* Mo thermal ALD on Mo(321) (precursor: Mo(C6H5C2H5)2, reactant: CH3OH), doses: 10 Pa for 2 s then 100 Pa for 10 s, with 5 s purges, PhEt: ethylbenzene: a mean-field microkinetic model on RPBE//rev-vdW-DF2 (worse than guessing on published processes) (remark: this model missed its lab check; every site acts as a step edge in the model; the precursor already loosens a ligand as it lands; the model has no sink for the precursor's carbon, so any that stays limits growth; saturation is unsure, as dense layers rebuild the surface; no growth of Mo, with solid C favoured; that may be false, as this functional puts deposition too far uphill) net Mo deposition per ALD cycle at 100 °C 0.00 atoms/nm², net Mo deposition per ALD cycle at 200 °C 0.00 atoms/nm²
* thermal MoI4/Si2Cl6/H2 ALD of MoSi2 on tetragonal MoSi2(110) with Mo/Si termination, doses: 10 Pa for 2 s then 100 Pa for 10 s then 100 Pa for 10 s, with 5 s purges: a mean-field microkinetic model on RPBE//rev-vdW-DF2 (worse than guessing on published processes) (remark: this model missed its lab check; growth from the precursor alone may be false; some by-products' volatility is assumed; self-limited growth) net Mo deposition per ALD cycle at 200 °C 0.37 atoms/nm², net Si deposition per ALD cycle at 200 °C 0.75 atoms/nm², net Mo deposition per ALD cycle at 300 °C 2.4 atoms/nm², net Si deposition per ALD cycle at 300 °C 4.6 atoms/nm²